DFT results

compound, symmetry, method, remark, result
Ga2S3, I41md, r2SCAN, signs depend on the cell's orientation, second-harmonic generation coefficient d33 6.57 pm/V; second-harmonic generation coefficient d31 -2.02 pm/V
Ag2CdSiS4, Pmn21, r2SCAN, signs depend on the cell's orientation, second-harmonic generation coefficient d33 16.1 pm/V; second-harmonic generation coefficient d32 -4.78 pm/V; second-harmonic generation coefficient d31 -3.21 pm/V
SnGeSiO6, P312, r2SCAN, signs depend on the cell's orientation, second-harmonic generation coefficient d22 0.39 pm/V
SrAu2SnSe4, "I222, orthorhombic", r2SCAN, signs depend on the cell's orientation, second-harmonic generation coefficient d14 -21.2 pm/V
wurtz-stannite Li2CdSiS4, -, r2SCAN, signs depend on the cell's orientation, second-harmonic generation coefficient d33 7.11 pm/V; second-harmonic generation coefficient d31 -3.82 pm/V; second-harmonic generation coefficient d32 -2.83 pm/V
LiNb3O8, "Cm, monoclinic", r2SCAN, signs depend on the cell's orientation, second-harmonic generation coefficient d11 4.17 pm/V; second-harmonic generation coefficient d12 3.23 pm/V; second-harmonic generation coefficient d33 1.65 pm/V; second-harmonic generation coefficient d32 -1.36 pm/V; second-harmonic generation coefficient d31 1.05 pm/V; second-harmonic generation coefficient d13 0.40 pm/V
In2TeSe2, "I4_1md, tetragonal", r2SCAN, signs depend on the cell's orientation, second-harmonic generation coefficient d33 15.8 pm/V; second-harmonic generation coefficient d31 -3.83 pm/V
AgGaO2, R3m, r2SCAN, signs depend on the cell's orientation, second-harmonic generation coefficient d33 -30.3 pm/V; second-harmonic generation coefficient d31 -13.4 pm/V; second-harmonic generation coefficient d22 -5.74 pm/V
HgP2, "R3m, rhombohedral", r2SCAN, signs depend on the cell's orientation, second-harmonic generation coefficient d22 -269 pm/V; second-harmonic generation coefficient d31 158 pm/V; second-harmonic generation coefficient d33 -52.3 pm/V
InBF4, "Pmn2_1, orthorhombic", r2SCAN, signs depend on the cell's orientation, second-harmonic generation coefficient d31 -0.83 pm/V; second-harmonic generation coefficient d33 -0.70 pm/V; second-harmonic generation coefficient d32 -0.47 pm/V
BaZrGe2O7, C2, r2SCAN, signs depend on the cell's orientation, second-harmonic generation coefficient d22 -1.25 pm/V; second-harmonic generation coefficient d14 -1.14 pm/V; second-harmonic generation coefficient d23 0.97 pm/V; second-harmonic generation coefficient d16 -0.12 pm/V
TaO(PO4), "Cc, monoclinic", r2SCAN, signs depend on the cell's orientation, second-harmonic generation coefficient d33 -5.61 pm/V; second-harmonic generation coefficient d13 -2.33 pm/V; second-harmonic generation coefficient d11 -1.81 pm/V; second-harmonic generation coefficient d31 -1.80 pm/V; second-harmonic generation coefficient d32 -0.49 pm/V; second-harmonic generation coefficient d12 -0.22 pm/V